PBEsol on HSE06 geometries run on baddeleyite (zirconia), scandium substituting for zirconium, charge +1, spin 1, about C1 symmetry, nucleus: Zr with 7 O at 2.06 to 2.25 Å, 2.19 Å from the atom with the most spin (remark: a lower, rearranged state exists) finished: quadrupolar coupling constant of ⁹¹Zr = -21.3 MHz, ∫(ρ↑ − ρ↓) dV over the atom's Voronoi cell = -0.010 electrons
r2SCAN on HSE06 geometries run on ordered Hf0.5Zr0.5O2 in Pc, #7, oxygen vacancy neighboring yttrium substituting for hafnium, polar orthorhombic phase, Hf and Zr in alternate (001) planes, charge 0, spin 1/2, on the O site with 2 Hf and 1 Zr at a mean 2.11 Å, about C1 symmetry, nucleus: Zr with 6 O at 2.03 to 2.22 Å, with the most spin finished: quadrupolar coupling constant of ⁹¹Zr = -55.6 MHz, ∫(ρ↑ − ρ↓) dV over the atom's Voronoi cell = 0.273 electrons
HSE06 run on zircon-type ZrSiO4, hydrogen in an interstitial position neighboring lanthanum substituting for zirconium, charge -1, spin 1/2, about C1 symmetry, nucleus: Zr with 8 O at 2.15 to 2.36 Å, with the most spin (remark: not checked against measurements; this charge is never the stable one) finished: quadrupolar coupling constant of ⁹¹Zr = -47.5 MHz, EFG asymmetry (Vxx − Vyy)/Vzz = 0.40